Simulation summary

## the gas-phase dissociative electron attachment e⁻ + MoO2(NEtMe) → MoO2 + NEtMe⁻
ωB97M-V//ωB97X-D3(BJ) results
remark: not checked against measurements
minimum energy thermochemically required for the reaction at 0 K: 3.26 eV

## reaction Rh(PF3)2(g) + e⁻ → Rh(PF3)⁻(g) + PF3(g)
ωB97M-V//ωB97X-D3(BJ) results
remark: not checked against measurements
minimum energy thermochemically required for the reaction at 0 K: 0.18 eV

## the gas-phase dissociative ionization e⁻ + AsEt3 → AsEt2⁺ + C2H5 + 2 e⁻
B2GP-PLYP-D3(BJ)//ωB97X-D3(BJ) results
remark: not checked against measurements
minimum energy thermochemically required for the reaction at 0 K: 10.02 eV

## gas-phase dissociative electron attachment e⁻ + MnCp(OH) → Mn(OH)⁻ + Cp
r²SCAN-D4//ωB97X-D3(BJ) results
remark: not checked against measurements
minimum energy thermochemically required for the reaction at 0 K: 2.35 eV

## gas-phase dissociative ionization e⁻ + ScH(NHMe)2 → ScH(NHMe) + NHMe⁺ (rearranged) + 2 e⁻
CCSD(T)//ωB97X-D3(BJ) results
remark: not checked against measurements
minimum energy thermochemically required for the reaction at 0 K: 10.20 eV

## the gas-phase dissociative electron attachment e⁻ + GaMe2(OMe) → GaMe(OMe) + CH3⁻
ωB97M-V//ωB97X-D3(BJ) results
remark: not checked against measurements
minimum energy thermochemically required for the reaction at 0 K: 3.14 eV

## Cl-atom loss on electron ionization of gaseous GeCl3Br (products: GeCl2Br⁺ + Cl + 2 e⁻)
ωB97M-V//ωB97X-D3(BJ) results
remark: not checked against measurements
minimum energy thermochemically required for the reaction at 0 K: 12.08 eV

## electron-impact ion-pair formation from gas-phase MoH2Cl3 giving MoHCl3⁺ and H⁻
PBE0-D3(BJ)//ωB97X-D3(BJ) results
remark: not checked against measurements
minimum energy thermochemically required for the reaction at 0 K: 10.15 eV

## the gas-phase ion-pair formation e⁻ + AlH(SMe) → Al(SMe)⁺ + H⁻ + e⁻
ωB97M-V//ωB97X-D3(BJ) results
remark: not checked against measurements
minimum energy thermochemically required for the reaction at 0 K: 9.13 eV

## gas-phase ion-pair formation e⁻ + Sn(SiMe3)Cl3 → SnCl3⁻ + SiMe3⁺ + e⁻
B2GP-PLYP-D3(BJ)//ωB97X-D3(BJ) results
remark: not checked against measurements
minimum energy thermochemically required for the reaction at 0 K: 5.23 eV

## gas-phase dissociative electron attachment e⁻ + SnCl3(OiPr) → SnCl2(OiPr) + Cl⁻
r²SCAN-D4//ωB97X-D3(BJ) results
remark: not checked against measurements
minimum energy thermochemically required for the reaction at 0 K: -0.08 eV

## the gas-phase dissociative electron attachment e⁻ + SnH3(SH) → SnH3 + SH⁻
ωB97M-V//ωB97X-D3(BJ) results
remark: not checked against measurements
minimum energy thermochemically required for the reaction at 0 K: 0.83 eV

## loss of O⁻ from WOBr3 on gas-phase electron attachment to leave neutral WBr3
ωB97M-V//ωB97X-D3(BJ) results
remark: not checked against measurements
minimum energy thermochemically required for the reaction at 0 K: 5.43 eV

## gas-phase dissociative ionization e⁻ + TaCl4(OMe) → TaCl3(OMe) + Cl⁺ + 2 e⁻
ωB97M-V//ωB97X-D3(BJ) results
remark: not checked against measurements
minimum energy thermochemically required for the reaction at 0 K: 16.80 eV

## gas-phase dissociative electron attachment e⁻ + Ge(O)Me2 → Ge(O)Me + CH3⁻
CCSD(T)//ωB97X-D3(BJ) results
remark: not checked against measurements
minimum energy thermochemically required for the reaction at 0 K: 2.86 eV

## process Mo(CF3)F5(g) + e⁻ → Mo(CF3)F4⁺(g, rearranged) + F(g) + 2e⁻
r²SCAN-D4//ωB97X-D3(BJ) results
remark: not checked against measurements
minimum energy thermochemically required for the reaction at 0 K: 13.32 eV

## gas-phase dissociative ionization e⁻ + Zr(OEt)4 → Zr(OEt)3⁺ + OEt + 2 e⁻
B2GP-PLYP-D3(BJ)//ωB97X-D3(BJ) results
remark: not checked against measurements; a structure keeps a stray imaginary mode
minimum energy thermochemically required for the reaction at 0 K: 10.60 eV

## electron-induced loss of a singly charged bromine cation from gas-phase AsBr3 leaving neutral AsBr2 and 2 free electrons
CCSD(T)//ωB97X-D3(BJ) results
remark: not checked against measurements
minimum energy thermochemically required for the reaction at 0 K: 14.15 eV

## the gas-phase dissociative ionization e⁻ + SiMe3(OEt) → SiMe2(OEt)⁺ + CH3 + 2 e⁻
PBE0-D3(BJ)//ωB97X-D3(BJ) results
remark: not checked against measurements
minimum energy thermochemically required for the reaction at 0 K: 9.77 eV

## gas-phase dissociative ionization e⁻ + SiMe(OEt) → Si(OEt)⁺ + CH3 + 2 e⁻
CCSD(T)//ωB97X-D3(BJ) results
remark: not checked against measurements
minimum energy thermochemically required for the reaction at 0 K: 9.23 eV

## the gas-phase dissociative ionization e⁻ + RhCl2Br → RhClBr + Cl⁺ + 2 e⁻
B2GP-PLYP-D3(BJ)//ωB97X-D3(BJ) results
remark: not checked against measurements; a ground state's spin is unsure
minimum energy thermochemically required for the reaction at 0 K: 15.27 eV

## gas-phase ion-pair formation e⁻ + InHMe → InMe⁺ + H⁻ + e⁻
B2GP-PLYP-D3(BJ)//ωB97X-D3(BJ) results
remark: not checked against measurements
minimum energy thermochemically required for the reaction at 0 K: 8.06 eV

## the gas-phase dissociative electron attachment e⁻ + AlCl(OH)2 → Al(OH)2⁻ + Cl
B2GP-PLYP-D3(BJ)//ωB97X-D3(BJ) results
remark: not checked against measurements
minimum energy thermochemically required for the reaction at 0 K: 3.71 eV

## the gas-phase dissociative ionization e⁻ + CF3SH → CF2SH⁺ + F + 2 e⁻, parent molecule: trifluoromethanethiol
CCSD(T)//ωB97X-D3(BJ) results
remark: not checked against measurements
minimum energy thermochemically required for the reaction at 0 K: 12.79 eV